With r²SCAN, we obtain for BaZnO2 in Pnma a cell parameter a of 6.021 Å, a b-axis length of 3.486 Å and a lattice constant c of 12.43 Å.

Calculations on a (101) film of PdAuAl4 (about 14 Å thick ({111} on the underlying cubic axes), with In for the outermost Al) with optPBE-vdW yield a vacuum work function of 4.06 eV.

With HSE06, we obtain for AcOH in F-43m a formation energy from the elements of -2.27 eV per atom.

With r2SCAN+D3(BJ)-ATM, we obtain for a (100)-oriented surface of Rb2CdF2Cl2 in I4/mmm (slab thickness = 9.1 Å) a CBM depth below vacuum of 1.94 eV.

With r²SCAN, we obtain for a (100)-oriented surface of Mg-Ag-Cu compound MgAg2Cu in I4/mmm (slab thickness = 6.0 Å) an E_surf of 1.11 J/m^2.

Calculations on a Se dopant on a S site (site 6 of 8) in hafnium tin platinum sulfide HfSn2PtS8 in P3m1 (substitution level 1/24) with r²SCAN yield a calculated largest spacing between adjacent energy levels near the Fermi level of 1.055 eV and a calculated electronic gap between occupied and empty levels of 1.055 eV.

Calculations on a (100)-oriented surface of rubidium potassium niobium oxide RbK2NbO4 in I-42m (slab thickness = 14.8 Å) with HSE06 yield a calculated Eg (direct) of 4.235 eV.

Calculations on the thallium indium titanium fluoride TlInTiF6 in Cm with PBEsol yield a calculated largest spacing between adjacent energy levels near the Fermi level of 2.603 eV and a calculated electronic gap between occupied and empty levels of 2.603 eV.

Calculations on a (11-20)-oriented surface of Al2PAs in P-6m2 (slab thickness = 10.9 Å) with PBEsol yield an E_surf of 0.94 J/m^2.

Calculations on neutral Co on the Mg site in Mg-Ta-Ru-Co compound MgTaRuCo in F-43m (supercell size: 32 atoms) with PBEsol yield an average outward movement of the atoms coordinating the defect site of -0.021 Å and a maximum change in position of a host atom of 0.036 Å.

With r²SCAN, we obtain for neutral Ti on the Sb site (next to 3 Ti and 3 Zr) in Zr3TiSb2As2 in P3m1 (supercell size: 32 atoms) an average outward movement of the atoms coordinating the defect site of 0.116 Å and a maximum change in position of a host atom of 0.336 Å.

With HSE12s, we obtain for MgGa3 in Pm-3m (remark: doubtful) a mean density of states in a window of roughly ±0.4 eV centred on EF of 0.343 states/eV per atom.